Calculated properties

the reaction HCHO* → HCO* + H* on Ir(111) precovered with 3.1 acac per nm², 1.61 nm² cell, acac: acetylacetonate by optB88-vdW//rev-vdW-DF2 (remark: the same calculation in rev-vdW-DF2 missed its lab check on clean surfaces' barriers; the layer has a lower arrangement that the search missed; the layer rearranges into a higher form than its reference, and a lower one may exist; the search may have missed a lower arrangement of the layer; any barrier to entering the layer is left out; the saddle is mainly another motion than the bond's breaking) → ETS relative to the gas-phase reactant -0.64 eV
HCOOH* → HCOO* + H* on ethylbenzene-precovered Ru(10-15) (1.8 molecules/nm²), 1.69 nm² cell, PhEt: ethylbenzene by RPBE//rev-vdW-DF2 (remark: any barrier to entering the layer is left out) → ETS relative to the gas-phase reactant 0.22 eV